- Mg2In3Sn3(112) surface [Pmmm, #47], outermost layer Mg2In3Sn3, subsurface Mg2In3Sn3: DFT (r2SCAN) Δz of surface Mg (positive away from the slab center) -0.19 Å, Δz of surface Sn (positive away from the slab center) -0.06 Å
- SmAuAl(001) surface [Pnma, #62], outermost layer Al, subsurface Au: DFT (r2SCAN) Δz of surface Al (positive away from the slab center) -0.04 Å
- Fe2MnSi(110) surface [Fm-3m, #225], outermost layer Fe2MnSi, subsurface Fe2MnSi: DFT (r2SCAN) Δz of surface Mn (positive away from the slab center) 0.07 Å, Δz of surface Fe (positive away from the slab center) 0.13 Å, Δz of surface Si (positive away from the slab center) -0.05 Å
- YFe2O4(10-17) surface [R-3m, #166], outermost layer O, subsurface a half layer of Fe and O: DFT (r2SCAN) Δz of surface O (positive away from the slab center) -0.54 Å
- AlB2-type GdB2(10-10) surface, outermost layer a half layer of Gd, subsurface B: DFT (r2SCAN) Δz of surface Gd (positive away from the slab center) 0.03 Å
- C13H10CdFNO5 [P-1], (011) surface, ending in O over 2 H: r2SCAN+rVV10 Δz of surface O (positive away from the slab center) -0.34 Å
- NaUO2(BO3) [Pbcm], (100) surface, ending in Na over O: DFT (r2SCAN) Δz of surface Na (positive away from the slab center) -0.35 Å
- 8H-SiC [P63mc], (10-10) surface, ending in SiC (out of Si3C3) over Si2C2 (out of Si3C3) and Si2C2: DFT (r2SCAN) Δz of surface Si (positive away from the slab center) -0.19 Å, Δz of surface C (positive away from the slab center) -0.15 Å
- SrLaRh4(100) surface [F-43m, #216], outermost layer a half layer of Sr, subsurface 2 Rh: DFT (r2SCAN) Δz of surface Sr (positive away from the slab center) 0.05 Å
- alpha-CaAlF5(10-2) surface [C2/c, #15], outermost layer F, subsurface CaAlF3: DFT (r2SCAN) Δz of surface F (positive away from the slab center) -0.03 Å
- Al2(B3O7)(OH) [Pnma, #62], (100)-oriented surface, outermost layer H (out of O3H), subsurface O, 2 Al, 2 O, 3 O (out of O3H) and 2 O: DFT (r2SCAN) Δz of surface H (positive away from the slab center) -0.34 Å
- SrCu2O4(101) surface [I4_1/a, #88], outermost layer a half layer of Cu, subsurface Sr: DFT (r2SCAN) Δz of surface Cu (positive away from the slab center) -0.48 Å